Computed values

When CrNCl (space group Pmmn) is calculated with r2SCAN+rVV10, the calculated density is 3.60 g/cc, the E_compound − E_competing phases is 248 meV per atom, the cohesive energy per atom is 4.16 eV per atom and the N(E_F) is 0.32 per eV per atom.

When PtSnO (space group P-1) is calculated with r2SCAN+rVV10, the calculated density is 12.08 g/cc, the E_compound − E_competing phases is 69 meV per atom, the cohesive energy per atom is 5.29 eV per atom and the N(E_F) is 0.17 per eV per atom.

We ran r2SCAN+U+rVV10 on Li₇MgMn₆Se₇Br₇ (space group P3) and found that its calculated density is 3.54 g/cc and its E_compound − E_competing phases is 65 meV per atom.

We ran r2SCAN on Hf2Si3 (space group Pmmn) and found that its calculated density is 8.89 g/cc, its cohesive energy per atom is 6.02 eV per atom and its N(E_F) is 0.311 per eV per atom.

When W₃Sn₂ (space group P3̄m1) is calculated with r2SCAN, the calculated density is 11.44 g/cc, the E_compound − E_competing phases is 48 meV per atom, the cohesive energy per atom is 6.04 eV per atom and the N(E_F) is 0.28 per eV per atom.

When Fe₃TaSe₅ (space group P2₁) is calculated with r2SCAN+rVV10, the calculated density is 6.07 g/cc, the E_compound − E_competing phases is 52 meV per atom and the cohesive energy per atom is 4.58 eV per atom.

When Zn₂Nb₂Se₅ (space group P1) is calculated with r2SCAN+rVV10, the calculated density is 6.10 g/cc, the E_compound − E_competing phases is 59 meV per atom, the cohesive energy per atom is 4.27 eV per atom and the N(E_F) is 0.05 per eV per atom.

When molybdenum dinitride (space group Fd3̄m) is calculated with r2SCAN, the calculated density is 2.69 g/cc and the E_compound − E_competing phases is 310 meV per atom.